## CdZn3Se3Te in P3m1, (11-20) surface, 4.1 Å film
hybrid DFT (HSE06) results
theoretical band gap: 3.48 eV

## scheelite-type samarium vanadate
hybrid DFT (HSE06) results
theoretical band gap: 0.00 eV